DFT results

Task: estimate the PBE0-D3(BJ) on r2SCAN+rVV10 geometries result for the reaction Te-O + H2O → Te-OH + H-O of one molecule with one Te-O bond in amorphous phase of TeO2 (one representative site, d(Te–O) = 1.86 Å, ∠Te–O–Te = 156°, attacked Te bound to 4 O, leaving O to 2 Te) (remark: not checked against measurements; a learned potential made the glass).
Answer: encounter complex energy relative to the infinitely separated molecule and glass -0.41 eV

Task: estimate the PBE0-D3(BJ) on r2SCAN+rVV10 geometries result for the reaction Nb-O + H2S → Nb-SH + H-O of one molecule with one Nb-O bond in amorphous phase of Nb2O5 (attack on the Nb of an NbO5 unit at one 2.01 Å bond chosen for a low saddle point, leaving O shared by 2 Nb with a bridging angle of 151°) (remark: not checked against measurements; a learned potential made the glass; other bonds change too; the search is unsure in glasses with a metal).
Answer: encounter complex energy relative to the infinitely separated molecule and glass -0.32 eV

Q: What does r2SCAN on r2SCAN+rVV10 geometries give for the reaction S-S + H2O → S-OH + H-S of one molecule with one S-S bond in amorphous phase of GeS2 (one 2.06 Å S–S bond picked for a low transition state, attacked S bonded to 1 S and 1 Ge, leaving S bonded to 1 S and 1 Ge at 100° to the bond) (remark: not checked against measurements; a learned potential made the glass)?
A: The encounter complex energy relative to the infinitely separated molecule and glass is -0.30 eV.

Q: What does r2SCAN on r2SCAN+rVV10 geometries give for the reaction Se-Se + CH3OH → Se-OCH3 + H-Se of one molecule with one Se-Se bond in amorphous phase of GeSe2 (bond length 2.35 Å at one typical site, Se under attack bonded to 1 Se and 1 Ge, leaving Se to 1 Se and 1 Ge, inclined 100° to the bond) (remark: not checked against measurements; a learned potential made the glass)?
A: The encounter complex energy relative to the infinitely separated molecule and glass is -0.11 eV.

Q: What does rev-vdW-DF2 on r2SCAN+rVV10 geometries give for the reaction Si-C + H2S → Si-SH + H-C of one molecule with one Si-C bond in organosilicate glass (SiCOH) with 25% of its bridges as Si-CH2-Si (Si32C16O48H32 model) (attack at the Si of one SiO2C2 unit, 1.86 Å bond taken as typical, leaving C attached to 2 H and 2 Si at 107°, 110° and 115° to this bond) (remark: not checked against measurements; the glass is a bond-switching model)?
A: The encounter complex energy relative to the infinitely separated molecule and glass is -0.45 eV.

Task: estimate the r2SCAN+rVV10 result for the reaction Si-N + HCl → Si-Cl + H-N of one molecule with one Si-N bond in amorphous phase of Si2N2O (one scissile bond (1.87 Å) chosen for a low-lying product state, attacked Si centre bound to 1 O and 3 N, leaving-group N bound to 3 Si at 89° and 153° to the scissile bond) (remark: not checked against measurements; a learned potential made the glass).
Answer: encounter complex energy relative to the infinitely separated molecule and glass 0.12 eV

Q: What does PBE0-D3(BJ) on r2SCAN+rVV10 geometries give for the reaction Ge-Ge + NH3 → Ge-NH2 + H-Ge of one molecule with one Ge-Ge bond in amorphous phase of GeSe (at one 2.5 Å bond picked for a low transition state, with the attacked Ge bonded to 4 Ge, and the leaving Ge to 3 Se and 1 Ge at angles of 92°, 93° and 148° to the bond) (remark: not checked against measurements; a learned potential made the glass)?
A: The encounter complex energy relative to the infinitely separated molecule and glass is 0.51 eV.

Task: estimate the PBE0-D3(BJ) on r2SCAN+rVV10 geometries result for the reaction Hf-O + NH3 → Hf-NH2 + H-O of one molecule with one Hf-O bond in amorphous phase of La2Hf2O7 (reaction at Hf in 6-fold O coordination, cleaving a representative 2.02 Å bond to O that is linked to 2 Hf and 1 La at 104° and 138° to the cleaved bond) (remark: not checked against measurements; a learned potential made the glass; other bonds change too; the search is unsure in glasses with a metal).
Answer: encounter complex energy relative to the infinitely separated molecule and glass 0.95 eV

Task: estimate the rev-vdW-DF2 on r2SCAN+rVV10 geometries result for the reaction As-Se + H2 → As-H + H-Se of one molecule with one As-Se bond in amorphous phase of As2Se3 (scission of one 2.52 Å bond chosen for its low-energy product, with 3 Se around the attacked arsenic and 2 As subtending 87° at the leaving selenium) (remark: not checked against measurements; a learned potential made the glass).
Answer: encounter complex energy relative to the infinitely separated molecule and glass 0.02 eV

Q: What does r2SCAN+rVV10 give for the reaction Si-CH3 + HBr → Si-Br + CH4 of one molecule with one Si-CH3 bond in amorphous porous organosilicate (SiCOH) with a 2:3 molar ratio of methyl groups to silicon (Si27C18O45H54 structural model) (for one 1.84 Å Si–C bond selected for low transition-state energy, attacked Si coordinated by 3 O and 1 C, leaving C by 3 H and 1 Si, at 111°, 111° and 111° to the breaking bond) (remark: not checked against measurements; the glass is a bond-switching model)?
A: The encounter complex energy relative to the infinitely separated molecule and glass is -0.40 eV.

Task: estimate the rev-vdW-DF2 on r2SCAN+rVV10 geometries result for the reaction Mg-O + H2 → Mg-H + H-O of one molecule with one Mg-O bond in amorphous MgSiO3 (at one 1.91 Å bond picked for a low transition state, with the attacked Mg bonded to 5 O, and the leaving O to 1 Si and 2 Mg at angles of 88° and 170° to the bond) (remark: not checked against measurements; a learned potential made the glass; other bonds change too; the search is unsure in glasses with a metal).
Answer: encounter complex energy relative to the infinitely separated molecule and glass -0.19 eV

Task: estimate the r2SCAN+rVV10 result for the reaction Si-O + NH3 → Si-NH2 + H-O of one molecule with one Si-O bond in amorphous phase of ZrSiO4 (reaction at Si in 4-fold O coordination, cleaving a representative 1.64 Å bond to O that is linked to 1 Si and 2 Zr at 113° and 132° to the cleaved bond) (remark: not checked against measurements; a learned potential made the glass; other bonds change too; the search is unsure in glasses with a metal).
Answer: encounter complex energy relative to the infinitely separated molecule and glass -1.24 eV

Task: estimate the r2SCAN on r2SCAN+rVV10 geometries result for the reaction Al-O + H2 → Al-H + H-O of one molecule with one Al-O bond in amorphous phase of Al2SiO5 (one bond chosen for a low-lying TS, d(Al–O) = 1.92 Å, ∠Al–O–Al = 124° and 127° from this bond, 5 O on the attacked Al, 3 Al on the leaving O) (remark: not checked against measurements; a learned potential made the glass; the search is unsure in glasses with a metal).
Answer: encounter complex energy relative to the infinitely separated molecule and glass -0.09 eV

Q: What does PBE0-D3(BJ) on r2SCAN+rVV10 geometries give for the reaction Si-O + HCl → Si-Cl + H-O of one molecule with one Si-O bond in SiO2 (amorphous, densified) (attack on the Si of an SiO4 unit at one 1.64 Å bond chosen for a low saddle point, leaving O shared by 2 Si with a bridging angle of 133°) (remark: not checked against measurements; the glass is a bond-switching model)?
A: The encounter complex energy relative to the infinitely separated molecule and glass is 0.06 eV.

Task: estimate the r2SCAN+rVV10 result for the reaction Si-O + H2S → Si-SH + H-O of one molecule with one Si-O bond in low-k organosilicate glass (SiCOH) with a 1:1 CH3:Si ratio (Si22C22O33H66 supercell) (scission of a representative 1.62 Å bond, with 3 O and 1 C around the attacked silicon and 2 Si subtending 148° at the leaving oxygen) (remark: not checked against measurements; the glass is a bond-switching model).
Answer: encounter complex energy relative to the infinitely separated molecule and glass -0.43 eV

Q: What does rev-vdW-DF2 on r2SCAN+rVV10 geometries give for the reaction B-C + HBr → B-Br + H-C of one molecule with one B-C bond in amorphous SiBCN (hydrogen content 8 at.%, cell composition Si28B24N54C8H10) (at one 1.61 Å bond picked for a low transition state and for a low product, with the attacked B bonded to 2 N and 1 C, and the leaving C to 4 B at angles of 109°, 111° and 118° to the bond) (remark: not checked against measurements; the glass is a bond-switching model; this glass's gap and easiest reactions may be those of defects)?
A: The encounter complex energy relative to the infinitely separated molecule and glass is -0.77 eV.

Task: estimate the r2SCAN+rVV10 result for the reaction Ga-O + NH3 → Ga-NH2 + H-O of one molecule with one Ga-O bond in amorphous InGaZnO4 (at one 2 Å bond picked for a low transition state, with the attacked Ga bonded to 5 O, and the leaving O to 2 Ga and 2 In at angles of 93°, 100° and 121° to the bond) (remark: not checked against measurements; a learned potential made the glass; other bonds change too; the search is unsure in glasses with a metal).
Answer: encounter complex energy relative to the infinitely separated molecule and glass -0.87 eV

Q: What does PBE0-D3(BJ) on r2SCAN+rVV10 geometries give for the reaction Si-O + HCl → Si-Cl + H-O of one molecule with one Si-O bond in BSG dielectric containing four boron atoms per 15 silicon atoms (represented by Si30B8O72) (attack on the Si of an SiO4 unit at one 1.62 Å bond chosen for a low saddle point, leaving O shared by 2 Si with a bridging angle of 127°) (remark: not checked against measurements; the glass is a bond-switching model)?
A: The encounter complex energy relative to the infinitely separated molecule and glass is -0.43 eV.

Task: estimate the PBE0-D3(BJ) on r2SCAN+rVV10 geometries result for the reaction Si-OH + HBr → Si-Br + H2O of one molecule with one Si-OH bond in amorphous SiO2 with one OH group to six Si (modelled as Si36O75H6) (at one 1.62 Å bond picked for a low transition state, with the attacked Si bonded to 4 O, and the leaving O to 1 H and 1 Si at an angle of 124° to the bond) (remark: not checked against measurements; the glass is a bond-switching model).
Answer: encounter complex energy relative to the infinitely separated molecule and glass -0.08 eV

Task: estimate the r2SCAN on r2SCAN+rVV10 geometries result for the reaction Si-O + CH3OH → Si-OCH3 + H-O of one molecule with one Si-O bond in Si28B6P4O75 glass (a borophosphosilicate with Si, B and P in the atomic proportions 14:3:2) (one representative site, d(Si–O) = 1.61 Å, ∠Si–O–Si = 137°, attacked Si bound to 4 O, leaving O to 2 Si) (remark: not checked against measurements; the glass is a bond-switching model).
Answer: encounter complex energy relative to the infinitely separated molecule and glass 0.50 eV

Q: What does rev-vdW-DF2 on r2SCAN+rVV10 geometries give for the reaction Al-N + NH3 → Al-NH2 + H-N of one molecule with one Al-N bond in amorphous phase of Al3O3N (attack at Al with 2 O and 2 N nearest neighbors, breaking a typical 1.92 Å bond to N, which has 4 Al neighbors and bond angles of 100°, 101° and 113° with that bond) (remark: not checked against measurements; a learned potential made the glass; other bonds change too; the search is unsure in glasses with a metal; includes a lasting rearrangement of the glass)?
A: The encounter complex energy relative to the infinitely separated molecule and glass is 1.76 eV.

Task: estimate the r2SCAN on r2SCAN+rVV10 geometries result for the reaction Ta-O + H2S → Ta-SH + H-O of one molecule with one Ta-O bond in amorphous phase of Ta2O5 (one bond chosen for a low-lying TS, d(Ta–O) = 2.01 Å, ∠Ta–O–Ta = 100° and 141° from this bond, 5 O on the attacked Ta, 3 Ta on the leaving O) (remark: not checked against measurements; a learned potential made the glass; the search is unsure in glasses with a metal).
Answer: encounter complex energy relative to the infinitely separated molecule and glass 0.39 eV

Q: What does PBE0-D3(BJ) on r2SCAN+rVV10 geometries give for the reaction Y-O + NH3 → Y-NH2 + H-O of one molecule with one Y-O bond in amorphous Y2Si2O7 (at one 2.39 Å bond picked for a low transition state, with the attacked Y bonded to 8 O, and the leaving O to 1 Si and 2 Y at angles of 92° and 112° to the bond) (remark: not checked against measurements; a learned potential made the glass; other bonds change too; the search is unsure in glasses with a metal)?
A: The encounter complex energy relative to the infinitely separated molecule and glass is -0.38 eV.

Task: estimate the r2SCAN+rVV10 result for the reaction B-N + HBr → B-Br + H-N of one molecule with one B-N bond in amorphous sp²-bonded BN (at one 1.44 Å bond picked as typical, with the attacked B bonded to 3 N, and the leaving N to 3 B at angles of 110° and 119° to the bond) (remark: not checked against measurements; the glass is a bond-switching model).
Answer: encounter complex energy relative to the infinitely separated molecule and glass 0.48 eV

Q: What does r2SCAN+rVV10 give for the reaction Ge-O + HBr → Ge-Br + H-O of one molecule with one Ge-O bond in amorphous GeO2 (at one 1.74 Å bond picked as typical, with the attacked Ge bonded to 4 O, and the leaving O to 2 Ge at an angle of 127° to the bond) (remark: not checked against measurements; a learned potential made the glass)?
A: The encounter complex energy relative to the infinitely separated molecule and glass is -0.47 eV.

Task: estimate the PBE0-D3(BJ) on r2SCAN+rVV10 geometries result for the reaction Sn-O + H2 → Sn-H + H-O of one molecule with one Sn-O bond in amorphous phase of SnO2 (single reaction site chosen for low E_TS and low E_product, 1.93 Å bond, first shell of attacked Sn: 5 O, of leaving O: 2 Sn, θ(Sn–O–Sn) = 128°) (remark: not checked against measurements; a learned potential made the glass; the search is unsure in glasses with a metal).
Answer: encounter complex energy relative to the infinitely separated molecule and glass 0.28 eV

Q: What does r2SCAN+rVV10 give for the reaction Al-O + H2 → Al-H + H-O of one molecule with one Al-O bond in amorphous phase of LaAlO3 (reaction at Al in 5-fold O coordination, cleaving a representative 1.81 Å bond to O that is linked to 2 Al and 1 La at 114° and 125° to the cleaved bond) (remark: not checked against measurements; a learned potential made the glass; other bonds change too; the search is unsure in glasses with a metal)?
A: The encounter complex energy relative to the infinitely separated molecule and glass is 0.90 eV.

Task: estimate the PBE0-D3(BJ) on r2SCAN+rVV10 geometries result for the reaction Y-O + H2 → Y-H + H-O of one molecule with one Y-O bond in amorphous phase of Y2O3 (one bond chosen for a low-lying TS, d(Y–O) = 2.32 Å, ∠Y–O–Y = 96° and 131° from this bond, 6 O on the attacked Y, 3 Y on the leaving O) (remark: not checked against measurements; a learned potential made the glass; other bonds change too; the search is unsure in glasses with a metal).
Answer: encounter complex energy relative to the infinitely separated molecule and glass 0.08 eV

Task: estimate the PBE0-D3(BJ) on r2SCAN+rVV10 geometries result for the reaction Si-O + H2 → Si-H + H-O of one molecule with one Si-O bond in amorphous phase of La2Si2O7 (reaction at Si in 4-fold O coordination, cleaving a representative 1.61 Å bond to O that is linked to 1 Si and 2 La at 100° and 143° to the cleaved bond) (remark: not checked against measurements; a learned potential made the glass; the search is unsure in glasses with a metal).
Answer: encounter complex energy relative to the infinitely separated molecule and glass 0.62 eV

Q: What does r2SCAN+rVV10 give for the reaction Ga-O + NH3 → Ga-NH2 + H-O of one molecule with one Ga-O bond in amorphous phase of Ga2O3 (representative scissile bond of 2.01 Å, attacked Ga center 6-fold coordinated by O, departing O 3-fold by Ga, angled 112° and 136° from that bond) (remark: not checked against measurements; a learned potential made the glass; other bonds change too; the search is unsure in glasses with a metal; includes a lasting rearrangement of the glass)?
A: The encounter complex energy relative to the infinitely separated molecule and glass is 1.08 eV.